Simulation summary

reaction 3 Pt(s) + Zn(C2H5)2(g) → Pt3Zn(s) + 3/2 C(s) + 5/2 CH4(g)
functional: rev-vdW-DF2
remark: this method missed its lab check, putting depositions too far uphill
electronic energy of reaction: -3.53 eV
thermodynamic driving force as ΔG of reaction at 200 °C, each gas at 1 bar: -4.30 eV
thermodynamic driving force as ΔG of reaction at 300 °C, each gas at 1 bar: -4.43 eV
thermodynamic driving force as ΔG of reaction at 400 °C, each gas at 1 bar: -4.57 eV

the reaction 2 MoOCl4(g) + 3 N2H4(g) → Mo2N(s) + 5/2 N2(g) + 8 HCl(g) + 2 H2O(g)
functional: rev-vdW-DF2
remark: this method missed its lab check, putting depositions too far uphill
electronic energy of reaction: -0.18 eV
thermodynamic driving force as ΔG of reaction at 200 °C, each gas at 1 bar: -6.11 eV
thermodynamic driving force as ΔG of reaction at 300 °C, each gas at 1 bar: -7.12 eV
thermodynamic driving force as ΔG of reaction at 400 °C, each gas at 1 bar: -8.14 eV